Computed values

SrSeO3 (space group Pnma) | GGA-PBE | calculated density 4.12 g/cm^3 | cohesive energy 4.59 eV per atom
LaB₄N₅ (space group P2₁) | r²SCAN | atomic volume 11.2 A^3/atom